{"formula": "Al-terminated Al3Ta(110): AlH2(N(CH3)2)* -> AlH(N(CH3)2)* + H*", "xc": "harmonic transition-state theory on r2SCAN+rVV10//rev-vdW-DF2", "remark": "the same calculation in rev-vdW-DF2 missed its lab check on barriers", "200 °C forward rate constant, log10(k/s⁻¹)": 6.2, "300 °C forward rate constant, log10(k/s⁻¹)": 7.6, "400 °C forward rate constant, log10(k/s⁻¹)": 8.6, "log₁₀ of the surface reaction probability per collision from the gas phase at 300 °C": 0.0}
{"formula": "amorphous Si3N4 with 4.3 NH2 and 4.3 NH per 100 Å² of surface", "case": "reaction NH2* + Si(nBu)(OH)3 → C4H11O3Si* + NH3 (Si(nBu)(OH)3 = butyltrihydroxysilane), 1.16 nm² cell, gas at 10 Pa", "xc": "transition-state theory on HSE06-D3(BJ)//r2SCAN+rVV10", "remark": "r2SCAN+rVV10 missed its lab check on sticking probabilities; its edge-sharing tetrahedra may be unusually reactive; one patch of a glass that a learned potential made; the slab has a lower form; with estimated vibrations", "log10 of the site-normalised net rate (s⁻¹) at 150 °C, parallel reactions not considered": -2.0, "log10 of the site-normalised net rate (s⁻¹) at 250 °C, parallel reactions not considered": -1.3, "log10 of the site-normalised net rate (s⁻¹) at 350 °C, parallel reactions not considered": -1.7, "log10 of the site-normalised net rate (s⁻¹) at 450 °C, parallel reactions not considered": -1.9}
{"formula": "cubic In2O3", "case": "point defect N_O, charge +3, 2 unpaired electrons, N relaxed off the site, no free-carrier scattering, 1e20 defects/cm³", "xc": "r2SCAN + T-matrix and Boltzmann transport", "remark": "this method missed its lab check on dopants that give free carriers; the defect's scattering is probably a little low; leaves out scattering by the defect's spin or reorientation; rough, as an atom is too loosely held to be harmonic", "κL (300 K, boundary MFP 20 nm) [W/m-K]": 3.08, "κL (300 K, boundary MFP 100 nm) [W/m-K]": 4.40, "κL (300 K, boundary MFP 1000 nm) [W/m-K]": 6.50}
{"formula": "gaseous Hf(tBu)Cl3", "case": "name: (tert-butyl)trichlorohafnium", "xc": "ωB97M-V without VV10//ωB97X-D3(BJ)", "net dipole moment [D]": 1.78}
{"formula": "an O vacancy near the interface of amorphous Al2O3 on amorphous In3GaZn2O8", "case": "1.4 Å into the amorphous In3GaZn2O8 from interface 2, at a site bonded to 1 Ga + 2 In + 1 Zn", "xc": "HSE06", "remark": "one site in one model; the glass itself may hold the carrier; not converged with the cell's size; a lower structure may be missing; this method missed its lab check", "(+2/0) charge transition level above the a-In3GaZn2O8 VBM [eV]": 2.18, "(+2/0) charge transition level below the CBM of amorphous In3GaZn2O8 [eV]": 0.08, "(+2/0) charge transition level above the a-Al2O3 VBM [eV]": 2.68, "(+2/0) charge transition level below the CBM of amorphous Al2O3 [eV]": 2.76}
{"formula": "the reaction Ti(NH)Br2* → TiBr2* + NH* on N/Ti-terminated TiN(100)", "xc": "harmonic transition-state theory on rev-vdW-DF2", "remark": "this method missed its lab check on barriers; the saddle has no imaginary mode on a rigid slab; the barrier may be too low, as DFT didn't follow the whole path", "200 °C forward rate constant, log10(k/s⁻¹)": -15.9, "300 °C forward rate constant, log10(k/s⁻¹)": -10.9, "400 °C forward rate constant, log10(k/s⁻¹)": -7.4, "log10 kb (s⁻¹ per site, unit coverages) at 300 °C": 6.3}
{"formula": "reaction Si2H6* + Br* → SiH3SiH2* + HBr* on Si-terminated tetragonal MoSi2(112)", "xc": "harmonic transition-state theory on rev-vdW-DF2", "remark": "this method missed its lab check on barriers; a lower path, on which other bonds change too, may exist", "log₁₀(k1/s⁻¹), forward step, per site with θ = 1 for each adsorbed reactant, T = 200 °C": -0.1, "log₁₀(k1/s⁻¹), forward step, per site with θ = 1 for each adsorbed reactant, T = 300 °C": 2.0, "log₁₀(k1/s⁻¹), forward step, per site with θ = 1 for each adsorbed reactant, T = 400 °C": 3.6, "log10 kb (s⁻¹ per site, unit coverages) at 300 °C": 7.3}
{"formula": "the gas-phase reaction GaMe3(OH2) → GaMe3 + H2O", "xc": "PBE0-D3(BJ)", "remark": "this method missed its lab check", "bond strength as the dissociation enthalpy at T = 298 K [kJ mol⁻¹]": 35.5, "entropy of reaction, ΔS_rxn (T = 298 K, P = 1 bar) [J/(mol K)]": 125}